{"formula": "hexagonal ZnCuP", "sg": "P-62m, hexagonal", "xc": "GGA-PBEsol", "remark": "without LO-TO splitting", "highest phonon wavenumber at q = 0 (without LO–TO splitting) [cm⁻¹]": 316}
{"formula": "cubic Cs2S", "sg": "Fm-3m, cubic", "xc": "r²SCAN", "wavenumber of the lowest-lying optical phonon at the Brillouin zone centre (negative if imaginary) [cm⁻¹]": 62.78, "directionally averaged lattice thermal conductivity κL at 300 K [W m⁻¹ K⁻¹]": 1.514, "isotopically pure lattice thermal conductivity κ_pure at 300 K, averaged over x, y and z [W m⁻¹ K⁻¹]": 1.514}
{"formula": "BeHg2Zn2S5", "sg": "R3m", "xc": "AM05", "remark": "doubtful: it includes the strain energy of another functional's geometry", "E_form [eV/atom]": -0.5}
{"formula": "triclinic Sn2AuI7", "sg": "P-1, triclinic", "xc": "DFT-LDA", "remark": "doubtful", "me* [mₑ]": 0.57}